With HSE06 on r²SCAN geometries, we obtain for an O atom (bonded to 3 In; 2.27 Å from the defect) at interstitial H (charge +1; as a hydroxyl; nearest metals In at 2.4 Å, In at 2.6 Å, Ga at 2.9 Å, In at 3.0 Å and Ga at 3.1 Å) in amorphous form of InGaZnO4 (remark: such values missed their lab check; a learned potential made the glass) a quadrupole coupling C_Q of ¹⁷O of 4.80 MHz.